Computed values

When cubic LiBiS2 [Fd-3m, cubic] is calculated with r2SCAN+rVV10, the density is 5.47 g/cm^3, the E_hull (compound itself excluded from the hull) is -9 meV/atom and the cohesive energy of the solid is 3.43 eV atom⁻¹. When monoclinic Mg9Ni6Ga4O21 [Cm, monoclinic] is calculated with HSE06 (on a learned potential's structures, which DFT didn't relax again where its forces were small, with any size correction from that potential's own relaxations, and in HSE06's lattice), the HSE06 migration barrier of interstitial Cu along the lowest-energy path is 0.2 eV. When the (0001) surface of Ti4V2O9 [P-3c1] is calculated with DFT-r2SCAN, the surface energy is 1.5 J/m^2. When orthorhombic Ho2ZrOs2Si3 [Cmcm, orthorhombic] is calculated with DFT-r2SCAN (remark: 4f levels left out), the computed band gap is 0.0 eV. We ran r2SCAN+rVV10 on MgBe4Se2S3 [Imm2] and found that its formation energy per atom is -1.2 eV atom⁻¹. When triclinic Li3Sb4O12 [P-1, triclinic] is calculated with r2SCAN+rVV10 (remark: the magnetic order is undecided), the magnetization M is 0.1 μB per atom. We ran the study of a defect (r2SCAN, against HSE06's band edges) on a N atom occupying an O lattice site (NO) in double perovskite Ba2ScTaO6 and found that its ΔH_f of the defect at E_F = E_VBM + E_g/2 in its most favorable growth limit is 1.47 eV. When monoclinic ZnSnP2 [Cm, monoclinic] is calculated with DFT-HSE06, the computed band gap is 1.3 eV. In the lab, ZnSnP2 (I-42d) shows a band gap of 1.66 eV (298 K, direct).